{"compound": "Al₂Au", "space_group": "#225", "system": "C at a vacancy of Au near Au on Al's site", "method": "RPBE + defect scattering theory", "remark": "not checked against measurements; less reliable, as a host atom has left its site; spin-orbit coupling would change it", "residual resistivity per atomic percent in the dilute limit [μΩ cm per at.%]": 15.6}